Simulation summary

- TiN(001)/a-HfO<sub>2</sub>/TiN(001) stack with 5.2 extra O atoms per nm², Ti atom (bonded to 5 N at 2.05 to 2.16 Å and 1 Cl at 2.43 Å; bonded to the added Cl; in the electrode's outer plane) at interstitial Cl (2.3 Å into the amorphous HfO2 from the electrode's outer plane) in a stack: PBEsol ΔSCF on r²SCAN geometries (remark: atoms' shifts narrowly missed their lab check; one small model of the interface; the stack has a lower, rebuilt form; includes a wider rearrangement of the stack) core-level Ti 2p binding-energy shift (relative to the same atom without the defect) -0.20 eV, initial-state part of the Ti 2p shift (relative to the same atom without the defect) 0.17 eV, final-state (screening) part of the Ti 2p shift (relative to the same atom without the defect) -0.37 eV